First-principles data

Mo(110) with half a monolayer of O adsorbed at three-fold hollows in a (2×1) pattern, surface Mo atom (bonded to H, O and 10 Mo, and to S of the adsorbate; 1.1 Å below the adsorbate-free surface's top heavy atom) beside reacted BuSH (split into C4H9S (on Mo) and H (on Mo)), surface concentration Γ = 0.89 nm⁻² / PBEsol ΔSCF on r2SCAN+rVV10 geometries (remark: its lab check passed, but had no case like this; other products may be lower) / E_B(Mo 3d5/2) (E_F = 0, calibrated to one experimental line) 228.06 eV / XPS chemical shift of Mo 3d5/2 from the substrate component 0.16 eV